Simulation summary

## Zn$_{2}$V$_{3}$MnO$_{8}$ (C2/m, #12), neutral $\mathrm{v_{V}}$ (site 1 of 2), 28-atom supercell
r2SCAN results
electronic density of states near the Fermi level (within about 0.4 eV): 0.249 states/eV per atom
spin polarisation in the vicinity of the Fermi level: -3.51 %
net spin magnetization integrated over the cell: 1.586 μB
highest spin moment of any atom: 2.694 μB